Formula	System	Method	Remark	Shortest Ta-N bond distance [Å]	Distance from Ta to its farthest bonded N neighbor [Å]	Ta–S bond length to the adsorbate [Å]
bare, distorted (100) surface of cubic TaN	surface Ta atom (bonded to 5 N, and to S of the adsorbate; 0.6 Å below the adsorbate-free surface's top heavy atom; one of 2 alike) beside reacted H2S (split into SH (on Ta) and H (on Ta)), surface concentration Γ = 0.65 nm⁻²	r²SCAN+rVV10	the thin slab distorts; the surface is metastable, as it has a lower form; other products may be lower	2.20	2.40	2.62